Crystal & Space group & Case & Theory & Remark & Result \\
\hline
RbKBa$_{5}$MgFe$_{4}$W$_{2}$O$_{19}$ & P6$_{3}$mc, No. 186 & - & DFT-r2SCAN & - & ρ 5.74 g cm⁻³; energy relative to the most stable decomposition products 20 meV per atom; cohesive energy 5.60 eV/atom \\
La$_{2}$Ni$_{17}$ & R-3m, No. 166 & double counting: fixed, bands: r2scan, kelvin: 600 & r²SCAN+DMFT at 600 K with a fixed double counting, paramagnetic & - & paramagnetic DMFT band gap 0.0 eV; largest persistent on-site moment along one axis in the paramagnetic DMFT solution 0.20 Bohr magnetons; largest DMFT instantaneous local moment m$_{inst}$ along the spin quantisation axis 1.01 Bohr magnetons \\
CuGa$_{3}$O$_{6}$ & Cm, No. 8 & - & DFT-r2SCAN & - & theoretical minimum direct band gap 1.26 eV \\
CuTcO$_{3}$ & Cc, No. 9 & - & r²SCAN+U & - & elastic shear modulus 71 GPa; E-modulus 192 GPa \\
K$_{3}$LiGe$_{2}$Si$_{2}$ & Pnma, No. 62 & - & DFT-r2SCAN & - & ρ 2.34 g cm⁻³; energy relative to the most stable decomposition products 14 meV per atom; cohesive energy 2.89 eV/atom \\
Eu$_{3}$Dy$_{2}$Si$_{3}$ & Cmm2, No. 35 & - & DFT-r2SCAN & 4f moments left out; the magnetic order is undecided & site magnetic moment (max.) 6.87 Bohr magnetons; J$_{s}$ 1.22 T; magnitude of the spin polarization at the Fermi level 59 %; energy of the lowest non-ferromagnetic order relative to the ferromagnetic state 0.0 meV per magnetic atom \\
CoNiPd$_{2}$ & P4/mmm, No. 123 & - & DFT-r2SCAN & - & ρ 10.57 g cm⁻³; energy relative to the most stable decomposition products 74 meV per atom; cohesive energy 4.35 eV/atom; density of states at the Fermi energy 1.20 per eV per atom \\
LiMnP & Pbam, No. 55 & - & DFT-r2SCAN & - & K$_{0}$ 56 GPa \\
Ti2Si2O7 & C2/m & - & DFT-HSE06 & - & site magnetic moment (max.) 0.71 Bohr magnetons; J$_{s}$ 0.00 T; energy of the lowest non-ferromagnetic order relative to the ferromagnetic state -6 meV per magnetic atom \\
PdScTe$_{3}$ & P-6m2, No. 187 & nonmagnetic calculation & r²SCAN+rVV10 & - & cell volume per atom 26.9 Å^3/atom \\
FeRhO$_{2}$(SO$_{4}$) & Pm, No. 6 & - & r²SCAN+U+rVV10 & - & ΔE$_{f}$ -1.40 eV/atom \\
Ti4CrMnInAl & Pmm2 & double counting: fixed, bands: pbesol, kelvin: 600 & PBEsol+DMFT at 600 K with a fixed double counting, paramagnetic & - & paramagnetic DMFT band gap 0.0 eV; DMFT mass renormalization 2.58; coefficient of the T-linear electronic heat capacity per formula unit in DMFT 81.3 mJ/(mol K²); DMFT persistent local moment 1.89 Bohr magnetons; equal-time local moment from DMFT 2.83 Bohr magnetons \\
In$_{3}$Ge$_{2}$ & P321, No. 150 & nonmagnetic calculation & DFT-r2SCAN & - & ΔE$_{f}$ 0.02 eV/atom \\
Y$_{2}$ScO$_{3}$N & R3m, No. 160 & - & DFT-r2SCAN & - & theoretical band-gap energy 2.30 eV \\
CaIr2O5 & Pnnm & - & DFT-r2SCAN & the magnetic order is undecided & site magnetic moment (max.) 0.30 Bohr magnetons; J$_{s}$ 0.00 T; magnitude of the spin polarization at the Fermi level 0.00 %; energy of the lowest non-ferromagnetic order relative to the ferromagnetic state 0.0 meV per magnetic atom \\
Cs(O$_{2}$)$_{2}$Cl & Cm, No. 8 & - & DFT-r2SCAN & - & elastic shear modulus 3 GPa; E-modulus 8 GPa \\